| formula | symmetry | functional | density of states within about 0.2 eV of the Fermi level [states/eV per atom] | mean Fermi velocity [10⁵ m/s] |
|---|---|---|---|---|
| PtNiSi2 | P4mm | DFT (PBEsol) | 0.241 | 5.779 |